Computed values

* 4H-SiC in P63mc, Al on Si's site next to Sc on Si's site, 4H polytype, charge -1, spin 1/2, on the hexagonal site of Si and the quasi-cubic site of Si, about Cs symmetry, nucleus: Sc with 4 C at 2.09 to 2.17 Å, part of the defect, 2.14 Å from the atom with the most spin: HSE06 net spin on the atom (in its Voronoi cell) 0.103 electrons, net s spin on the atom (in its PAW sphere) 0.007 electrons, net p spin on the atom (in its PAW sphere) 0.031 electrons, net d spin on the atom (in its PAW sphere) 0.099 electrons
* HfZrO4 in Pc, Ga on Hf's site next to Si on Hf's site, polar orthorhombic phase, Hf and Zr in alternate (001) planes, charge 0, spin 1/2, about C1 symmetry, nucleus: Si with 6 O at 1.74 to 1.91 Å, part of the defect, 1.74 Å from the atom with the most spin: PBEsol on HSE06 geometries (remark: a lower, rearranged state exists) net spin on the atom (in its Voronoi cell) -0.009 electrons
* monoclinic HfO2 in P21/c, Si on Hf's site next to interstitial Cu, charge 0, spin 1/2, about C1 symmetry, nucleus: Cu with 5 O at 2.02 to 2.23 Å, 1 Si at 2.16 Å and 2 Hf at 2.71 to 2.81 Å, part of the defect and with the most spin: PBEsol on HSE06 geometries net spin on the atom (in its Voronoi cell) 0.337 electrons
* BN in F4̄3m, Mn-on-B substitution (Mn_B), charge 0, spin 2, about D2d symmetry, nucleus: B with 4 N at 1.54 to 1.58 Å, 2.6 Å from the atom with the most spin, mean of 8 alike: HSE06 (remark: the ground state is unsure) net spin on the atom (in its Voronoi cell) 0.013 electrons, net s spin on the atom (in its PAW sphere) 0.003 electrons, net p spin on the atom (in its PAW sphere) 0.005 electrons
* cubic Y2O3 in Ia-3, Co on Y's site, charge -2, spin 1, on the Y site with 6 O at a mean 2.28 Å, about C1 symmetry, nucleus: Y with 6 O at 2.23 to 2.36 Å, 3.27 Å from the atom with the most spin: DD-PBE0 on HSE06 geometries net spin on the atom (in its Voronoi cell) -0.034 electrons
* HfSiO₄ in I4₁/amd, O vacancy complexed with an Y-on-Hf substitution (V_O–Y_Hf), charge 0, spin 1/2, about Cs symmetry, nucleus: Y with 7 O at 2.17 to 2.36 Å, part of the defect, 3.66 Å from the atom with the most spin: HSE06 (remark: this charge is never the stable one) net spin on the atom (in its Voronoi cell) 0.065 electrons, net s spin on the atom (in its PAW sphere) 0.002 electrons, net p spin on the atom (in its PAW sphere) 0.013 electrons, net d spin on the atom (in its PAW sphere) 0.017 electrons, net f spin on the atom (in its PAW sphere) 0.002 electrons
* zinc-blende GaAs in F-43m, C on As's site next to a vacancy of As, charge +1, spin 1/2, about Cs symmetry, nucleus: Ga with 3 As at 2.44 to 2.45 Å, with the most spin: HSE06 (remark: this charge is never the stable one) net spin on the atom (in its Voronoi cell) 0.378 electrons, net s spin on the atom (in its PAW sphere) 0.045 electrons, net p spin on the atom (in its PAW sphere) 0.160 electrons, net d spin on the atom (in its PAW sphere) 0.001 electrons
* hexagonal La2O3 in P-3m1, N on O's site next to Si on La's site, charge -1, spin 1/2, on the O site with 4 La at a mean 2.39 Å, about C1 symmetry, nucleus: La with 7 O at 2.41 to 2.94 Å, with the most spin: PBEsol on HSE06 geometries (remark: this charge is never the stable one; the cell is far too small for this state) net spin on the atom (in its Voronoi cell) 0.122 electrons
* monoclinic ZrO₂, Ta-on-Zr substitution complexed with a Cl-on-O substitution (Ta_Zr–Cl_O), charge 0, spin 1, on the O site with 3 Zr at a mean 2.09 Å, about C1 symmetry, nucleus: Ta with 6 O at 2.10 to 2.22 Å and 1 Cl at 2.36 Å, part of the defect and with the most spin: DD-PBE0 on HSE06 geometries net spin on the atom (in its Voronoi cell) 1.177 electrons
* C in Fd-3m, Se on C's site, charge -1, spin 1/2, about Cs symmetry, nucleus: Se with 4 C at 1.84 to 1.87 Å, part of the defect and with the most spin: r2SCAN on HSE06 geometries (remark: this charge is never the stable one; probably depends on the cell's size) net spin on the atom (in its Voronoi cell) 0.192 electrons
* beta-Si₃N₄ in P6₃/m, Si-on-N antisite complexed with a Hf-on-Si substitution (Si_N–Hf_Si), charge -2, spin 1/2, on the N site with 3 Si at a mean 1.74 Å, about C1 symmetry, nucleus: Si with 3 N at 1.78 to 1.83 Å and 1 Si at 2.39 Å, 2.39 Å from the atom with the most spin: r2SCAN on HSE06 geometries net spin on the atom (in its Voronoi cell) 0.168 electrons
* InP, In-on-P antisite (In_P), charge 0, spin 1, about C3v symmetry, nucleus: P with 4 In at 2.53 to 2.56 Å, 4.34 Å from the atom with the most spin, mean of 3 alike: PBEsol on HSE06 geometries net spin on the atom (in its Voronoi cell) 0.031 electrons
* zinc-blende Si₀.₅Ge₀.₅, Mn-on-Si substitution (Mn_Si), an ordered alloy, charge -1, spin 2, about Cs symmetry, nucleus: Si with 4 Ge at 2.37 to 2.41 Å, 3.95 Å from the atom with the most spin, mean of 2 alike: HSE06 (remark: may be spin-contaminated) net spin on the atom (in its Voronoi cell) 0.011 electrons, net s spin on the atom (in its PAW sphere) 0.002 electrons, net p spin on the atom (in its PAW sphere) 0.002 electrons, net d spin on the atom (in its PAW sphere) 0.001 electrons